DFT results

| Crystal | Symmetry | Method | Result |
|---|---|---|---|
| C6H4N2O10Zn | C2/c | r²SCAN+rVV10 | EFG Vzz (Zn) -1.21 ×10²¹ V/m²; (Vxx − Vyy)/Vzz at the Zn site 0.23; size of the Zn NMR quadrupolar coupling CQ 3.56 MHz; highest zero-field quadrupole resonance frequency of the Zn nuclei 1.06 MHz; EFG Vzz (N) -1.93 ×10²¹ V/m²; (Vxx − Vyy)/Vzz at the N site 0.64 |
| K(NH3)2S | C2/c | r²SCAN+rVV10 | CIE L* 53; redness (a*) 20; b* (CIELAB color) 33; CIE 1976 a,b chroma 39 |
| Y3Ni3Al | Cmcm | r2SCAN | E_f -0.5 eV per atom |
| Rb2Cr2GeSe6 | C2/m | r²SCAN+rVV10 | size of the Cr NMR quadrupolar coupling CQ 1.57 MHz; highest zero-field quadrupole resonance frequency of the Cr nuclei 0.878 MHz; EFG Vzz (Ge) -0.72 ×10²¹ V/m²; (Vxx − Vyy)/Vzz at the Ge site 0.66; size of the Ge NMR quadrupolar coupling CQ 3.43 MHz; highest zero-field quadrupole resonance frequency of the Ge nuclei 0.551 MHz |